| crystal | case | functional | remark | Arrhenius activation energy referenced to the adsorbed state at 250 °C [eV] | log10 of the prefactor of the reaction from the adsorbed state in s⁻¹ at 250 °C | log10(k/s⁻¹) from the adsorbed state at 250 °C | log10 of the back-reaction rate constant in s⁻¹ at 250 °C | log10 of the reaction probability at 250 °C |
|---|---|---|---|---|---|---|---|---|
| amorphous SiO₂ surface bearing 4.1 OH groups per nm² | reaction O-H* + PH2(tBu) → O-PH(tBu)* + H2 (PH2(tBu) = (tert-butyl)phosphine), cell footprint 1.45 nm², gas pressure set to 10 Pa | transition-state theory on r2SCAN+rVV10 | this method missed its lab check on sticking probabilities; one patch of a glass that a learned potential made; the slab has a lower form; with estimated vibrations | 2.74 | 11.2 | -15.2 | -9.5 | -24.9 |